First-principles data

- LaFeGa5 (space group P4/mmm): HSE03 (remark: not the ground state; doubtful; without LO-TO splitting) highest zone-center phonon frequency 241 cm⁻¹
- In4LaCa (space group #44), -2% uniaxial strain along [100]: r2SCAN (remark: without LO-TO splitting) highest zone-center phonon frequency 160 cm⁻¹